DFT results

| Compound | Symmetry | System | Functional | Remark | d<sub>NN</sub>(Cu–Se) at q = -4 [Å] | Cu off-site displacement, q = -4 [Å] |
|---|---|---|---|---|---|---|
| As2Se3 | C2/m | Cu on As's site, on the 4i site with 6 Se neighbours at a mean 2.68 Å | DD-RSH-CAM | this charge state isn't settled | 2.44 | 0.64 |